TiSi4C5 (Cm) by DFT-LDA => calculated widest band gap in the vicinity of the Fermi level 1.343 eV, calculated energy separation between the highest filled and lowest empty states 1.343 eV